We ran HSE06 on orthorhombic Ba₄HfZrO₈ [Cmmm, no. 65] and found that its ΔE_mix vs. I4/mmm Ba₂ZrO₄ and I4/mmm Ba₂HfO₄ is -0.045 meV/atom.